First-principles data

Compound & Theory & Remark & E_a for exchange with a surface atom [eV] \\
\hline
a single Ti adatom on Cu(110) & PBEsol & the same calculation in r2SCAN+rVV10 missed its lab check on barriers; the adatom is metastable, as it's lower once it enters or rearranges the surface & 0.170 \\
isolated Al adatom on Al(111) with in-surface Pb at a concentration of 1/4 ML & r2SCAN+rVV10 & not checked against measurements; the adatom is metastable, as it's lower once it enters or rearranges the surface; the added element's arrangement is assumed & 0.556 \\